Computed values

Task: estimate the DFT-HSE06 result for Mg3HgTe4 (P-43m) (at 8 GPa).
Answer: volume per atom 29.3 Å^3/atom

Task: estimate the DFT-r2SCAN result for Co4P4SeS3 (R3).
Answer: volume per atom 13.5 Å^3/atom